Computed values

Within r2SCAN meta-GGA, BiAuOTe (P4/nmm) is found to have a shear elastic modulus of 33.2 GPa, a tensile modulus of 87.3 GPa, a lateral contraction ratio ν of 0.31, a density ρ of 10.8 g/cm^3, a B of 77.3 GPa and an elastic anisotropy index Aᵁ of 0.22.

rhombohedral Ca$_6$N$_2$Se$_3$ (R-3c, #167) was studied in r2SCAN meta-GGA, where its shear elastic modulus equals 40.1 GPa, its tensile modulus equals 97.4 GPa, its lateral contraction ratio ν equals 0.21, its density ρ equals 3.50 g/cm^3, its B equals 56.4 GPa and its elastic anisotropy index Aᵁ equals 0.26.